Calculated properties

* D022 HfGa3: r2SCAN with spin–orbit coupling + Boltzmann transport (remark: the same calculation in r2SCAN missed its lab check) electrical resistivity due to phonon scattering at 295 K, current along a 11.2 μΩ-cm, phonon-limited electrical resistivity along c at 295 K 12.5 μΩ-cm, direction-averaged phonon-limited resistivity at 295 K 11.6 μΩ-cm
* amorphous InGaZnO4 (cooled at 3 K/ps), Zn atom (bonded to 4 O; 1.87 Å from the defect) at an O vacancy (charge +2; the missing O was bonded to 2 Ga and 1 Zn; nearest metals Ga at 1.9 Å, Zn at 1.9 Å, Ga at 2.0 Å, Zn at 3.2 Å and Zn at 3.3 Å): HSE06 on r2SCAN geometries (remark: such values missed their lab check; a learned potential made the glass) ⁶⁷Zn NQCC (C_Q) 20.0 MHz
* amorphous Ta2O5 with 4.7 OH per nm², reaction Mo(cht)(CO)3 → Mo(cht)(CO)2* + CO (Mo(cht)(CO)3 = tricarbonyl(cycloheptatriene)molybdenum), 1.27 nm² cell, gas at 10 Pa: transition-state theory on rev-vdW-DF2//r2SCAN+rVV10 (remark: this method missed its lab check on sticking probabilities; one patch of a glass that a learned potential made; other bonds change too; the slab has a lower form) lg(r_net / s⁻¹) per site, competing pathways excluded, T = 150 °C -8.9, lg(r_net / s⁻¹) per site, competing pathways excluded, T = 250 °C -7.7, lg(r_net / s⁻¹) per site, competing pathways excluded, T = 350 °C -6.9, lg(r_net / s⁻¹) per site, competing pathways excluded, T = 450 °C -6.3
* reaction Al(EtCp)I2* → Al(EtCp)I* + I* on Al/Co-terminated CoAl(110): harmonic transition-state theory on rev-vdW-DF2 (remark: this method missed its lab check on barriers; a bond is so stretched that an adsorbate may be little more than its pieces; the barrier may be far too high, as the path may not begin at the reactant's lowest pose) log10 of the forward rate constant in s⁻¹ at 200 °C 6.2, log10 of the forward rate constant in s⁻¹ at 300 °C 7.3, log10 of the forward rate constant in s⁻¹ at 400 °C 8.1
* tantalum nitride Ta4N3 (I4/mmm), interstitial W, ordered phase of the alloy: r²SCAN Bader charge on W -0.20 e, magnetic moment on the W atom 0.0 μ_B, defect relaxation volume 20.2 Å^3, shortest W-N interatomic distance 2.28 Å, shortest W-Ta interatomic distance 2.38 Å
* glassy MgAl2O4, reaction Mg-O + H2O → Mg-OH + H-O of one molecule with one Mg-O bond, one scissile bond of 2.27 Å picked for a low-energy TS, attacked Mg centre bearing 5 O, departing O bearing 2 Al and 2 Mg at 86°, 89° and 127° to the scissile bond: rev-vdW-DF2 on r2SCAN+rVV10 geometries (remark: barely checked against measurements; a learned potential made the glass; other bonds change too; probably about 0.2 eV too low, to judge by coupled cluster on molecules; the search is unsure in glasses with a metal; next to no barrier is left with zero-point energy) activation barrier ΔE‡ referenced to the molecule's most stable precursor state at the bond -0.01 eV
* reaction AlH2(acac)* → AlH(acac)* + H* on Ir(111), acac: acetylacetonate: harmonic transition-state theory on rev-vdW-DF2 (remark: this method missed its lab check on barriers) lg(k_rev/s⁻¹) at 300 °C, site-normalised, unit coverages 12.4, log₁₀ of the surface reaction probability per collision from the gas phase at 300 °C 0.0
* gas-phase dissociative electron attachment e⁻ + AcOMe → OAc⁻ + CH3, parent molecule: methyl acetate: B2GP-PLYP-D3(BJ)//ωB97X-D3(BJ) (remark: not checked against measurements) reaction threshold energy from thermochemistry at 0 K 0.45 eV
* aqueous cleavage of the Si-O bond of Si(OH)2-O in the ring Si(OH)2O(SiH2O)3 (a cluster model of SiO2) by HF2⁻, 1 M etchant, 3 more waters treated explicitly, associative channel: LC-ωPBE-D3(BJ)/SMD//B3LYP-D4 (remark: this method missed its lab check) activation free energy at 25 °C (largest rise from the reactants or any earlier minimum) 49.8 kJ mol⁻¹, per-bond log10 TST rate (rate in s⁻¹) for 1 M etchant at T = 25 °C 4.1
* amorphous mixed oxide of indium, gallium and zinc in the atomic proportions 1:1:2, Ga atom (bonded to 4 O; 3.58 Å from the defect) at an O vacancy (charge 0; the missing O was bonded to 1 In and 3 Zn; nearest metals In at 1.6 Å, Zn at 1.8 Å, Zn at 2.3 Å, Zn at 2.4 Å and Ga at 3.6 Å): r²SCAN (remark: not checked against measurements; a learned potential made the glass; with the core hole its sign may differ) Ga 1s binding energy shift in the initial-state approximation, relative to the Ga mean in the pristine film -0.04 eV, ΔEB(Ga 1s, initial state) with respect to the same site in the defect-free cell 0.17 eV
* gaseous Si(O)MeF⁺, doublet, cation of: fluoro(methyl)oxosilicon: ωB97X-D3(BJ) sum of Hirshfeld atomic spin populations over the methyl ligand 0.02, Hirshfeld spin population on the F atom 0.01
* monoclinic Hf0.5Zr0.5O2, space group P21/c, doped with lanthanum (6.25% of cation sites) and containing 1.56% compensating oxygen vacancies, film constrained in plane to the (001) net of the polar phase, biaxially strained by +3%, own lowest-energy orientation, alloy modeled by one Hf15Zr15La2O63 SQS: HSE06 on r2SCAN+rVV10 geometries (remark: not checked against measurements) computed band gap Eg (counting any defect levels) 5.02 eV